With r2SCANh, we obtain for rhombohedral Ga15O32Zn8Zr [No. 166] a ρ of 6.14 g/cm3 and a decomposition energy ΔEd (compound minus competing phases) of 50 meV/atom.

Calculations on the (102) face of tetragonal Ga4GeSb2Te [No. 121] with the study of adsorption in HSE06 (starting from r2SCAN's structures) yield a ΔE_ads(CO) at the HSE06 level of -0.22 eV.

With r2SCAN+rVV10, we obtain for rhombohedral HgInPSe [No. 160] a bulk modulus of 62 GPa.

Calculations on orthorhombic Ba3Pd2Zn3 [No. 63] with DFT-PBEsol yield a net magnetization of 0.00 μ_B/atom.

Calculations on monoclinic AgKS3Zr [No. 11] with DFT-r2SCAN yield a shear modulus of 18 GPa and an elastic modulus of 47 GPa.

With DFT-r2SCAN, we obtain for the point defect Ni_i in orthorhombic perovskite gadolinium orthogallate (remark: with the framework broken) a Ni binding energy (one added atom) of -4.37 eV.

Calculations on rhombohedral Mn3O6W [No. 148] with r2SCAN+U yield a ρ of 6.18 g/cm3 and a decomposition energy ΔEd (compound minus competing phases) of 14 meV/atom.

Calculations on tetragonal Bi2CdHf2 [No. 139] with DFT-r2SCAN yield a formation energy per atom of -0.06 eV/atom.